[PBE0-D3(BJ)//ωB97X-D3(BJ)] the gas-phase addition MoO2F2 + CH4 → Mo(CH3O)(OH)F2 (remark: not checked against measurements): Δ_rH(298 K) = 139.1 kJ/mol
[DFT-HSE06] Ge, substitutional Pb atom, charge-neutral: isotropic on-site force constant of Pb = 11.1 eV/Å²